Calculated properties

Crystal	Symmetry	System	Theory	Remark	Result
pristine Al(111) slab	-	band of the antisymmetric Hf-Cl stretch of Cl bonded to Hf (2 modes per cell) at the reacting site after the step HfCl4 → HfCl3* + Cl*, 1.1 nm² cell	DFT-PBEsol	the product may have lower forms	mean bond length ⟨r⟩ of the stretching bonds 2.328 angstrom
glassy InGaZnO$_4$	-	O atom (neighbours Ga at 1.86 Å (which has 4 O), In at 2.22 Å (4 O), In at 2.25 Å (6 O); 2.78 Å from the defect) at an O vacancy (charge +1; the missing O was bonded to 2 In and 2 Zn; nearest metals In at 2.1 Å, Zn at 2.4 Å, In at 2.4 Å, Zn at 2.8 Å and Zn at 3.8 Å)	LAK on r2SCAN geometries	a learned potential made the glass; it may ionize in a larger cell; this form is never the stable one in HSE06	s contribution to the local spin moment in the PAW sphere 0.013 electrons; spin-up minus spin-down p occupancy of the atom's PAW sphere 0.045 electrons
the gas-phase ion-pair formation e⁻ + ScEtCl2 → ScCl2⁻ + C2H5⁺ + e⁻	-	-	PBE0-D3(BJ)//ωB97X-D3(BJ)	not checked against measurements	E$_{th}$ (thermochemical, 0 K) 9.56 eV
amorphous Si$_3$N$_4$ surface with 4.3 NH$_2$ nm⁻² and 4.3 NH nm⁻²	-	reaction [C4H10N]H* + RuO4 → [C4H10N]ORuO2(OH)* at a full inhibitor layer of butylamine (bound by BuNH2 → C4H11N*; 1.7 per nm²), 1.16 nm² cell	HSE06-D3(BJ)//r2SCAN+rVV10	not checked against measurements; its edge-sharing tetrahedra may be unusually reactive; its electronic state is in doubt; one patch of a glass that a learned potential made; the adsorbed precursor is ionized, so this holds only at about one per cell; the slab has a lower form	activation energy E$_a$ referenced to the adsorbed state 1.04 eV
Ti(NMe2)4 adsorbed on bare anatase TiO2(101)	-	coverage 0.52 per nm², intact	RPBE-D3//r2SCAN+rVV10	not checked against measurements; partly dissociated, with a bond stretched by over 18%; at best metastable, as a reacted form is lower in r2SCAN+rVV10	adsorption energy E$_{ads}$ (negative = exothermic) -1.62 eV
gas-phase dissociative electron attachment e⁻ + HfF3(NMe2) → HfF2(NMe2)⁻ + F	-	-	CCSD(T)//ωB97X-D3(BJ)	not checked against measurements	E$_{th}$ (thermochemical, 0 K) 6.03 eV
gaseous Mo(NtBu)2Br⁻	-	singlet, anion of: bromobis(tert-butylimido)molybdenum	ωB97X-D3(BJ)	-	net atomic charge of molybdenum in the Hirshfeld scheme 0.30 e; Hirshfeld charge on each tert-butylimido ligand -0.45 e; net atomic charge of bromine in the Hirshfeld scheme -0.41 e
C	Fd-3m	vacancy of C, charge +1, spin 1/2, about C2v symmetry, nucleus: C with 4 C at 1.50 to 1.56 Å, 1.5 Å from the atom with the most spin, mean of 4 alike	PBEsol on HSE06 geometries	-	isotropic ¹³C hyperfine coupling constant -10.6 MHz; anisotropic ¹³C HFC A$_{aniso}$ (A∥ = A$_{iso}$ + 2A_aniso) 1.01 MHz; Voronoi atomic spin population ρ 0.002 electrons
W(cyclo[CCHCHCHCHCH])(C6H6) adsorbed on Si-terminated tetragonal WSi2(112)	-	-	rev-vdW-DF2	-	q$_{Bader}$(ads) -0.64 e; adsorption-induced work function change at a coverage of one adsorbate per 1.66 nm² -0.66 eV; wavenumber of the stiffest harmonic adsorbate mode 3096 cm^-1
bare Si(100) in the p(2×2) buckled-dimer reconstruction	-	Cl atom (in Cl4Ta; bonded to Ta; one of 3 alike) of reacted TaCl5 (split into Cl4Ta (on Si) and Cl (on Si)), coverage 0.85 per nm²	r2SCAN on r2SCAN+rVV10 geometries	other products may be lower	net Bader charge of the chlorine atom in the ground state -0.56 e; range (max − min) of Cl 2p3/2 shifts over like atoms in the initial-state approximation 0.19 eV
amorphous Ga-Zn oxide (Ga:Zn = 1:2)	-	Zn atom (neighbours O at 1.89, 1.94, 1.95 and 1.96 Å; nearest metal Ga at 3.06 Å; 3.94 Å from the defect) at an O vacancy holding one H (charge 0; as H on metal; the missing O was bonded to 3 Ga; nearest metals Ga at 1.7 Å, Ga at 1.9 Å, Ga at 2.1 Å, Zn at 2.6 Å and Zn at 3.4 Å)	HSE06 on r2SCAN geometries	a learned potential made the glass; it may ionize in a larger cell; this form is never the stable one in HSE06	s contribution to the local spin moment in the PAW sphere 0.002 electrons; spin-up minus spin-down p occupancy of the atom's PAW sphere 0.002 electrons; d spin density integrated over the atom's PAW sphere 0.002 electrons
addition channel of the gas-phase MoO$_2$I$_2$ + H$_2$ reaction leading to MoH(O)(OH)I$_2$	-	-	ωB97M-V//ωB97X-D3(BJ)	not checked against measurements	heat of reaction ΔH at 298 K 20.6 kJ/mol; reaction Gibbs energy Δ$_r$G at 100 °C and 1 bar 60.9 kJ/mol; reaction Gibbs energy Δ$_r$G at 200 °C and 1 bar 72.4 kJ/mol; reaction Gibbs energy Δ$_r$G at 300 °C and 1 bar 84.0 kJ/mol; reaction Gibbs energy Δ$_r$G at 400 °C and 1 bar 95.7 kJ/mol
the aqueous conversion of [MoO2(H3SiO4)2(OH)]⁻ (trigonal bipyramidal, singlet, ligand bound by 2 O, protonated at O ×6) to [MoO2(H2SiO4)(H3SiO4)(H2O)]⁻ (octahedral, singlet, ligand bound by 3 O, protonated at O ×5)	-	balanced by liquid water; ligand, in any protonation state: silicate	r2SCAN-D4/SMD//B3LYP-D4 with no outer waters	not checked against measurements	standard-state Gibbs free energy change (25 °C) -1.2 kJ/mol
clean (111) surface of copper	-	reaction RuO4 → RuO4* (between the inhibitors) at a full inhibitor layer of 1-hexyne (bound by BuCCH → C6H9* + ½ H2; 6.1 per nm²), 1.48 nm² cell	rev-vdW-DF2//r2SCAN+rVV10	not checked against measurements; the inhibitors move aside, over an unknown barrier	reaction energy from the separated reactants to the adsorbed products -0.97 eV
α-cristobalite SiO2(101) with 4.9 single silanols per nm²	-	adsorbed product of the step O-HfBr3* + NH3 → O-HfBr2(NH2)* + HBr (earlier: HfBr4 binds at O-H and loses Br as HBr), coverage 0.61 per nm²	r2SCAN on r2SCAN+rVV10 geometries	the product may have lower forms	adsorbate-induced vacuum level shift relative to the adsorbate-free surface 0.16 eV
substitutional N on the O site in amorphous In-Ga-O (In:Ga = 3:1)	-	at an O site originally bonded to In at 2.06 Å, In at 2.07 Å, In at 2.10 Å, Fermi level at the conduction band minimum, against ½N2 and ½O2	DFT-r2SCAN	a learned potential made the glass; not checked against measurements, and a related check on crystals missed; a single hole may be bound too weakly; one site in one model	E^f (q = 0) 4.65 eV
amorphous In-Ga-Zn-O (In:Ga:Zn = 2:1:2)	-	Zn atom (bonded to 4 O; 3.68 Å from the defect) at an O vacancy (charge +2; the missing O was bonded to 1 Ga and 3 Zn; nearest metals Ga at 2.1 Å, Zn at 2.2 Å, Zn at 2.3 Å, Zn at 2.7 Å and Zn at 3.2 Å)	LAK on r2SCAN geometries	such values missed their lab check; a learned potential made the glass; includes a lasting rearrangement of the glass	⁶⁷Zn NQCC (C_Q) -15.0 MHz
the gas-phase ion-pair formation e⁻ + InH2Cl → InH2⁺ + Cl⁻ + e⁻	-	-	CCSD(T)//ωB97X-D3(BJ)	not checked against measurements	E$_{th}$ (thermochemical, 0 K) 7.35 eV
excess hydrogen atom in a-MoN	-	mean over cells, at the most stable site	DFT-r2SCAN	a learned potential made the glass	distance from H to the nearest host atom 1.30 Å; coordination number of H 2
zinc blende Ge$_{0.5}$Si$_{0.5}$	-	lanthanum-for-germanium substitution (La$_{Ge}$)	G₀W₀@r2SCAN + r2SCAN relaxation energies	not converged with the cell's size; less sure for a partly filled d or f shell; a charge may not be stable; not checked against measurements	(+1/0) charge transition level above the VBM 0.39 eV; (0/−1) charge transition level above the VBM 0.52 eV
regular C-C bond with added H near the interface of SiO2 on the polar faces of 4H-SiC (model 4)	-	1.1 Å into the 4H-SiC from interface 1, the Si face, (0001), of 4H-SiC against SiO2	DFT-HSE06	one site in one model; the passivant doesn't stay bonded at the defect; not checked against measurements	binding energy (positive if bound) relative to interstitial H 7.2 Å into the 4H-SiC (Fermi level at mid-gap of 4H-SiC) 1.50 eV
tetragonal P4mm BaTiO$_3$(001) ferroelectric capacitor with Au(001) electrodes under short-circuit boundary conditions	-	16 cation planes thick, ending in TiO2 below and BaO above, fcc Au strained to fit the film, abrupt single-domain model, polarized toward the top interface, reached by spontaneous reversal from the opposite polarity	HSE06 band edges on the r2SCAN+rVV10 line-up	this method missed its lab check; sensitive to the k-mesh; a band edge is near the Fermi level in r2SCAN+rVV10, so carriers may spill into the film	electron injection barrier at the electrode from which the polarization points away 0.59 eV; φ$_{Bn}$ at the interface where P points from the film into the electrode 0.78 eV; depth of the valence-band maximum below the electrode Fermi level (P away from the interface) 2.75 eV; E$_F$ − E$_V$ at the interface that the polarisation points towards 2.56 eV
the reaction C2H5* → C2H4* + H* on Ni/Si-terminated NiSi(111)	-	-	optB88-vdW//rev-vdW-DF2	not checked against measurements	energy change of the surface reaction, each species adsorbed on its own -0.16 eV
bond scission of adsorbed CH$_3$NH that gives CH$_3$N* and H* on nickel (111)	-	-	r2SCAN+rVV10//rev-vdW-DF2	the same calculation in rev-vdW-DF2 missed its lab check	forward barrier E$_a$,fwd, referenced to the adsorbed reactant 0.68 eV